DFT results

According to PBEsol+D3(BJ), Al<sub>2</sub>GaSb<sub>3</sub> (space group P6<sub>3</sub>mc, no. 186) (remark: doubtful: it includes the strain energy of another functional's geometry) has a formation energy of -0.03 eV per atom.

At the rev-vdW-DF2 level, Nb2Sn3Te10 (space group P-3m1) shows a formation energy of -0.18 eV per atom.

At the SCAN+rVV10 level, RuLaNaCsO<sub>6</sub> (space group F-43m, no. 216) shows a formation energy of -1.90 eV per atom.

At the PBEsol level, CuGeF<sub>4</sub> (space group C2/c, no. 15) shows a formation energy of -1.69 eV per atom.